amorphous InGaZnO4, Ga atom (bonded to 4 O; 3.07 Å from the defect) at an O vacancy holding one H (charge +1; as H on metal; the missing O was bonded to 1 In, 1 Ga and 2 Zn; nearest metals Ga at 2.0 Å, Zn at 2.2 Å, Zn at 2.4 Å, In at 3.0 Å and Ga at 3.1 Å) by LAK on r²SCAN geometries (remark: such values missed their lab check; a learned potential made the glass) => gallium-71 quadrupolar coupling C_Q -14.4 MHz
amorphous In-Ga-Zn oxide (In:Ga:Zn = 1:1:4), Ga atom (bonded to 4 O; 3.74 Å from the defect) at an O vacancy (charge 0; the missing O was bonded to 2 In and 2 Zn; nearest metals In at 1.8 Å, In at 2.2 Å, Zn at 2.4 Å, Zn at 3.0 Å and Zn at 3.4 Å) by HSE06 on r²SCAN geometries (remark: such values missed their lab check; a learned potential made the glass; it may ionize in a larger cell) => gallium-71 quadrupolar coupling C_Q 14.1 MHz